Computed values

According to hybrid DFT (HSE06), Ca on Al's site next to Zr on Al's site in alpha-Al2O3 [R-3c] (charge +1, spin 1/2, about C1 symmetry, nucleus: Al with 6 O at 1.79 to 2.19 Å, 2.19 Å from the atom with the most spin) has a quadrupole coupling eQVzz/h of ²⁷Al of -6.89 MHz, a field-gradient asymmetry η of 0.81, a net spin on the atom (in its Voronoi cell) of -0.007 electrons, a net s spin on the atom (in its PAW sphere) of -0.003 electrons, a net p spin on the atom (in its PAW sphere) of -0.004 electrons and a net d spin on the atom (in its PAW sphere) of -0.001 electrons.
At the r2SCAN with HSE06 band edges level, an Au atom occupying a Ge lattice site (Au_Ge) in α-quartz GeO2 (remark: spin-orbit coupling matters here, and is left out; less sure for a partly filled d or f shell; a charge may not be stable; the host's gap may be too narrow) shows a transition level above valence band (+1/0) of 1.44 eV and a transition level below conduction band (+1/0) of 4.05 eV.
At the LAK on r2SCAN geometries level, an O atom (bonded to 3 In and 1 Ga; 3.37 Å from the defect) at an O vacancy (charge +2; the missing O was bonded to 3 In; nearest metals In at 2.3 Å, In at 2.4 Å, In at 2.8 Å, In at 3.6 Å and In at 3.6 Å) in amorphous InGaZnO_x (In/Ga/Zn molar ratio 4/1/1) (remark: such values missed their lab check; a learned potential made the glass; includes a lasting rearrangement of the glass; the sign means little, as η is near 1) shows a quadrupole coupling C_Q of ¹⁷O of 3.49 MHz.
At the PBEsol on HSE06 geometries level, the Ca-Zr pair (Ca_Al–Zr_Al) in wurtzite AlN [P63mc] (charge -1, spin 1/2, about Cs symmetry, nucleus: Ca with 4 N at 2.19 to 2.26 Å, part of the defect, 3.23 Å from the atom with the most spin) shows a quadrupole coupling eQVzz/h of ⁴³Ca of -1.19 MHz and a net spin on the atom (in its Voronoi cell) of 0.037 electrons.
According to r2SCAN on HSE06 geometries, W on Hf's site next to interstitial H in HfZrO4 [Pc] (polar orthorhombic phase, Hf and Zr in alternate (001) planes, charge -2, spin 1/2, about C1 symmetry, nucleus: Zr with 7 O at 2.05 to 2.22 Å, 3.44 Å from the atom with the most spin) has a net spin on the atom (in its Voronoi cell) of 0.005 electrons.
According to rev-vdW-DF2, the band of the Co-S stretch of S bonded to C and three Co (mixed with the motion of the slab's own bonds; the lower in wavenumber of 2 such; one mode per cell) at the reacting site after the step EtSH → SEt* + H* (EtSH dissociates at a bond to H) on bare Co(0001) (0.8 nm² cell) (remark: such values missed their lab check in r2SCAN+rVV10; the product may have lower forms) has a harmonic wavenumber of 326 cm-1.
According to DFT (r2SCAN), the Mg-vacancy pair (Mg_Si–v_O) in quartz (O2Si) [P3221] (net spin 0 μB at charge 0 and 1 μB at charge -1, in a metastable form at charge -1) (remark: other motions may carry the capture; one vibration describes it poorly; from an extrapolated curve; such barriers missed their lab check, and real ones can be far lower) has a Marcus capture barrier (hole capture at charge -1) of 0.18 eV.
According to PBEsol (partly with r2SCAN force constants) + T-matrix and Boltzmann transport, Pt in an interstitial position (Pt_i) in zincblende AsGa (neutral, 1e20 defects/cm³) (remark: the same calculation in r2SCAN missed its lab check; rough, as an atom is too loosely held to be harmonic) has a lattice thermal conductivity at 300 K (with only the defect's force-constant change, as if it had no mass) of 14.6 W/(m K).
At the r2SCAN with HSE06 band edges level, an Y atom occupying a C lattice site (Y_C) in CN4Si2 [Aea2] (remark: such peaks were too low in GaN; this method missed its lab check on levels) shows an emission peak if radiative (electron capture at charge 0) of 1.69 eV.
At the optB86b-vdW on r2SCAN geometries level, vanadium diffusion by exchange with a vacancy in CMo [P-6m2] (on Mo's site, paired with a vacancy of Mo) (remark: not checked against measurements) shows a solute-vacancy binding energy (positive if they attract) of 0.10 eV.
At the PBEsol on HSE06 geometries level, the Y-Y pair (Y_Hf–Y_Hf) in monoclinic HfO2 [P21/c] (charge -1, spin 1/2, about C1 symmetry, nucleus: O with 2 Hf at 1.99 to 2.12 Å and 1 Y at 2.17 Å, 2.9 Å from the atom with the most spin) (remark: a lower, rearranged state exists) shows an isotropic ¹⁷O hyperfine coupling a of -4.77 MHz, an axial ¹⁷O hyperfine coupling b (A∥ = a + 2b) of -8.13 MHz, a quadrupole coupling eQVzz/h of ¹⁷O of -1.27 MHz and a net spin on the atom (in its Voronoi cell) of 0.052 electrons.
At the HSE06 ΔSCF on r2SCAN geometries level, the Ga-Pt pair (Ga_Si–Pt_Si) in Si-I (charge -1, atom: Ga with 3 Si at 2.39 to 2.41 Å and 1 Pt at 2.49 Å, part of the defect) (remark: such values missed their lab check, which had only other elements; the ground state's spin is unsure; one k-point can split like atoms by about 0.3 eV) shows a core-level Ga 2p binding-energy shift (relative to Ga on Si's site at charge -1) of 0.42 eV.
According to hybrid DFT (HSE06), Hf on Si's site next to a vacancy of N in beta-Si3N4 [P63/m] (charge 0, spin 1/2, on the N site with 3 Si at a mean 1.73 Å, about Cs symmetry, nucleus: N with 3 Si at 1.73 to 1.74 Å, 5.29 Å from the atom with the most spin, mean of 2 alike) has a principal ¹⁴N hyperfine value (smallest in size) of 1.40 MHz, a principal ¹⁴N hyperfine value (middle in size) of 1.43 MHz, a principal ¹⁴N hyperfine value (largest in size) of 1.91 MHz and a core-polarization part of the isotropic ¹⁴N hyperfine coupling of -0.08 MHz.
At the hybrid DFT (HSE06) level, the In-N pair (In_Sn–N_O) in cassiterite (O2Sn) (charge +3, spin 1/2, about C1 symmetry, nucleus: Sn with 6 O at 2.00 to 2.24 Å, 3.16 Å from the atom with the most spin) shows a net spin on the atom (in its Voronoi cell) of 0.011 electrons, a net s spin on the atom (in its PAW sphere) of 0.005 electrons, a net p spin on the atom (in its PAW sphere) of 0.007 electrons and a net d spin on the atom (in its PAW sphere) of 0.005 electrons.
According to r2SCAN+rVV10, the reaction W-O + HBr → W-Br + H-O of one molecule with one W-O bond in amorphous WO3 network (at one 1.76 Å bond picked for a low product, with the attacked W bonded to 5 O, and the leaving O to 2 W at an angle of 126° to the bond) (remark: a learned potential made the glass; its cells are open ones, with large voids; the molecule splits at another bond first) has a zero-point correction to the reaction energy (from the free gas and the empty glass) of 0.16 eV.
At the r2SCAN+rVV10 level, P21/c HfO2 with 6.25% of the cations replaced by Sc and 6.25% by P (stress-free, one quasi-random Hf28Sc2P2O64 cell) shows a mean Bader charge of Sc of 2.12 e, a mean Bader charge of Hf of 2.72 e, a mean Bader charge of P of 3.86 e and a mean Bader charge of O of -1.38 e.
According to r2SCAN+rVV10//rev-vdW-DF2, SiH3CH3* on acac-precovered NiSi(111) (mixed Ni–Si termination, 1.9 acac ligands/nm²) (1.54 nm² cell, acac: acetylacetonate) (remark: the same calculation in rev-vdW-DF2 missed its lab check on clean surfaces; the clean surface's cell may differ in width) has a change in adsorption energy from the clean surface (positive if weaker) of -0.02 eV.
According to r2SCAN+rVV10 on r2SCAN geometries, an excess La atom in non-crystalline Al3O3N (charge +3, mean over cells) (remark: not checked against measurements; a learned potential made the glass) has a barrier to migrate 10 Å from its lowest site of 4.74 eV.
At the DFT (r2SCAN) level, an O atom (bonded to 3 In and 1 Zn; 2.70 Å from the defect) at interstitial H (charge -1; as H on metal; nearest metals Zn at 1.7 Å, In at 1.9 Å, In at 2.7 Å, In at 3.1 Å and In at 3.2 Å) in amorphous In-Zn oxide (In:Zn = 2:1) (remark: not checked against measurements; a learned potential made the glass; usually not the lowest form at this charge; without the cell's charged background, about 0.2 eV higher per unit of positive charge; with the core hole its sign may differ) shows an initial-state O 1s binding-energy shift (relative to its element's mean in the defect-free film) of -0.36 eV and an initial-state O 1s binding-energy shift (relative to the same atom without the defect) of -0.08 eV.
At the DFT (r2SCAN) level, a Ca atom occupying a Ni lattice site (Ca_Ni) in Ni3Si [Pm-3m] shows a Bader charge of Ca of 1.11 e, a magnetic moment of Ca of 0 μB, a relaxation volume of 15.3 Å³, a shortest Ca-Ni distance of 2.57 Å and a shortest Ca-Si distance of 2.70 Å.
At the PBEsol on r2SCAN geometries level, Ca migration by the vacancy mechanism in Mo [Im-3m] (on Mo's site, paired with a vacancy of Mo) (remark: not checked against measurements) shows a migration barrier (in all three dimensions) of 1.53 eV, a top of the highest hop in which the guest moves (above the lowest guest-vacancy pair) of 0.27 eV and a solute-vacancy binding energy (positive if they attract) of 0.52 eV.
According to B3LYP-D4/C-PCM with 12 explicit outer waters, [WO2(C2H2O3)(OH)(H2O)]⁻ dissolved in water (octahedral, singlet, ligand bound by 1 alcohol O and 1 carboxyl O; ligand, in any protonation state: glycolate) has a mean bond length from W to the ligand's alcohol O of 1.946 Å, a mean bond length from W to the ligand's carboxyl O of 2.172 Å, a mean bond length from W to oxo of 1.751 Å, a mean bond length from W to hydroxide of 1.932 Å, a mean bond length from W to water of 2.454 Å and a number of hydrogen bonds donated to the outer waters of 2.
According to r2SCAN+rVV10, a t-Hf0.5Zr0.5O2 (101) slab in vacuum (P42/nmc, 6 cation layers) (indexed on a 3.6 × 3.6 × 5.2 Å cell, Hf and Zr in alternate planes, bare, doped with 1 Be for Hf and 1 O vacancy per 45 Å² cell, dopants in the middle layers) (remark: not checked against measurements; the doped film is only metastable) has a mean change on doping in the bond vectors of cation layer 1 (counted from the surface, mean of both faces) of 0.21 Å, a mean change on doping in the bond vectors of cation layer 2 (counted from the surface, mean of both faces) of 0.21 Å and a mean change on doping in the bond vectors of cation layer 3 (counted from the surface, mean of both faces) of 0.36 Å.
According to harmonic transition-state theory on r2SCAN+rVV10//rev-vdW-DF2, the elementary step MoO2Br2* → MoOBr2* + O* on the Si termination of tetragonal MoSi2(112) at 19.4 nm⁻² Mo precoverage (1.24 nm² cell) (remark: the same calculation in rev-vdW-DF2 missed its lab check on clean surfaces' barriers; the barrier may be far too high, as the path may not begin at the reactant's lowest pose; may be too fast, as any rise to the separated fragments isn't counted) has a log10 of the reaction probability per collision from the gas (300 °C) of 0.0.